When Rb2CeCl6 (Fm-3m) is calculated with HSE06, the calculated minimum vertical gap between the valence and conduction bands is 3.33 eV.